First-principles data

When Mo2 V1 in P2₁/m is calculated with PET-OMat-S (machine-learned potential), the Hill-averaged shear modulus GH is 83.81 GPa, the VRH Young's modulus is 224.1 GPa, the ΔE (vs. I4/mmm phase) is 34.96 meV atom⁻¹, the ν_VRH is 0.337, the longitudinal acoustic velocity (polycrystalline average) is 6.162 km s⁻¹ and the isotropic aggregate VS is 3.056 km s⁻¹.
When Cd1 Cs2 F4 in I4/mmm is calculated with HSEsol, the Hill-averaged shear modulus GH is 15.40 GPa, the VRH Young's modulus is 40.87 GPa, the elastic tensor component C11 is 74.50 GPa, the elastic tensor component C12 is 21.81 GPa, the elastic tensor component C13 is 24.33 GPa and the elastic tensor component C33 is 64.47 GPa.
We ran PBEsol on LiNbO3-type zinc tin trioxide and found that its Hill-averaged shear modulus GH is 76.21 GPa, its VRH Young's modulus is 200.7 GPa, its elastic tensor component C11 is 312.9 GPa, its elastic tensor component C12 is 150.4 GPa and its elastic tensor component C13 is 122.8 GPa.
When BaGdGe2 in Cmcm is calculated with PET-OMat-S (machine-learned potential), the Hill-averaged shear modulus GH is 28.01 GPa, the VRH Young's modulus is 68.17 GPa, the ν_VRH is 0.217, the longitudinal acoustic velocity (polycrystalline average) is 3.503 km s⁻¹, the isotropic aggregate VS is 2.106 km s⁻¹ and the ΘD (elastic) is 225.9 K.
When Cd1 Ga1 Pt4 Y2 in P3̄m1 is calculated with PET-OMat-S (machine-learned potential), the Hill-averaged shear modulus GH is 35.30 GPa, the VRH Young's modulus is 96.37 GPa, the elastic tensor component C11 is 174.2 GPa, the elastic tensor component C12 is 112.1 GPa, the elastic tensor component C13 is 86.70 GPa and the elastic tensor component C33 is 158.6 GPa.
We ran PBEsol on Mg1 S3 Se2 Zn4 in R3m and found that its Hill-averaged shear modulus GH is 27.70 GPa, its VRH Young's modulus is 73.17 GPa, its elastic tensor component C11 is 113.0 GPa, its elastic tensor component C12 is 48.67 GPa and its elastic tensor component C13 is 41.65 GPa.
We ran PET-OMat-S (machine-learned potential) on Al2 Co2 Ni1 Ru3 in P4/mmm and found that its Hill-averaged shear modulus GH is 79.91 GPa, its VRH Young's modulus is 211.2 GPa, its elastic tensor component C11 is 296.0 GPa, its elastic tensor component C12 is 103.0 GPa, its elastic tensor component C13 is 187.3 GPa and its elastic tensor component C33 is 235.4 GPa.
When Nb4O5 in I4/m is calculated with MACE-MPA-0 (machine-learned potential), the Hill-averaged shear modulus GH is 31.03 GPa, the VRH Young's modulus is 88.39 GPa, the elastic tensor component C11 is 269.1 GPa, the elastic tensor component C12 is 185.9 GPa, the elastic tensor component C13 is 125.2 GPa and the elastic tensor component C33 is 338.9 GPa.